DFT results

LAK gives HfSn2S3Se3 (P3m1) a mean electron effective mass of 0.48 m_e.
DFT-PBEsol gives strontium hafnium oxide (Amm2) (remark: doubtful) a mean electron effective mass of 0.45 m_e.
DFT (r2SCAN) predicts that alpha-vanadia has a mean electron effective mass of 2.75 m_e.
DFT (LDA) predicts that alpha-aluminium hydride (+2% uniaxial strain along [0001]) has a mean electron effective mass of 0.30 m_e.
DFT-PBE predicts that ordered Na1.5Li0.5ZnS2 (Imm2) (+0.8% uniaxial strain along [100]) has a mean electron effective mass of 0.23 m_e.
DFT (r2SCAN) predicts that ordered Ge0.5Si2.5N4 (I-4) (+3% biaxial strain in the (100) plane) has a mean electron effective mass of 0.65 m_e.
DFT-PBEsol predicts that ordered Mg2Hf0.5Ti0.5O4 (P222_1) (remark: doubtful) has a mean electron effective mass of 4.57 m_e.
WC gives Sr2ScNbO6 (Amm2) (-1.5% biaxial strain in the (010) plane) a mean electron effective mass of 0.69 m_e.